Simulation summary

HSE06 predicts that ZnSnSb2 [I-42d] has a calculated smallest valence-to-conduction band separation at the same k-point of 0.49 eV, a calculated band gap in the presence of spin-orbit coupling of 0.25 eV, a density of 5.61 g/cc and a ΔE vs. competing phases of -35 meV per atom. Experimentally, it has a band gap of 0.4 eV (chalcopyrite, 298 K) and a density of 5.752 g/cm³ (chalcopyrite, X-ray).
HSE06+D3 predicts that BeCdS₂ [I-42d] has a calculated smallest valence-to-conduction band separation at the same k-point of 3.68 eV, a calculated band gap in the presence of spin-orbit coupling of 3.67 eV, a density of 4.22 g/cc and a ΔE vs. competing phases of 31 meV per atom.
HSE06 predicts that AlGaSb₂ [P-4m2] has a calculated smallest valence-to-conduction band separation at the same k-point of 1.22 eV, a calculated band gap in the presence of spin-orbit coupling of 0.83 eV, a density of 4.85 g/cc and a ΔE vs. competing phases of 4 meV per atom.
r2SCAN gives CuLi₃O₃ [P4₂/mnm] a calculated smallest valence-to-conduction band separation at the same k-point of 1.67 eV.